DFT results

Calculations on hexagonal Co3Ni2Ag in P-6m2, no. 187 with EAM (force field) yield an average volume per atom of 12.3 Å³ per atom.
Calculations on tetragonal Mg3WPt12 in P4/mmm, no. 123 with optB86b-vdW yield a density of states within about 0.4 eV of the Fermi energy of 0.706 states/eV per atom.
With DFT (PBEsol), we obtain for K substituting for Sr (15-fold site) in Sr3Cu4Al2 in C2/m (1 in 9) a density of states within about 0.4 eV of the Fermi energy of 0.518 states/eV per atom.
Calculations on the Se_{P} defect in a sheet of GeP (germanium phosphide) (1 of 24 replaced) with N12 (remark: doubtful) yield a vacuum work function of 4.10 eV.
Calculations on Zn3CdSe8 in R-3 with DFT (PBEsol) yield an enthalpy of formation of -0.33 eV atom⁻¹.
With BEEF-vdW, we obtain for the (001) surface of tetragonal Rb2CdCl2Br2 in I4/mmm, no. 139 (8.4 Å thick layer) an ionization potential (IP) of 6.15 eV.
With rVV10, we obtain for the Va_{In}^{0} defect in monoclinic InTeI in C2/m, no. 12 (36-atom cell, μ_i = μ_i(pure element)) an E_form of 2.40 eV.
Calculations on the (110) surface of monoclinic Ba2Ti3Se8 in C2/m, no. 12 (19.8 Å thick layer) with DFT-LDA yield a calculated bandgap of 0.62 eV.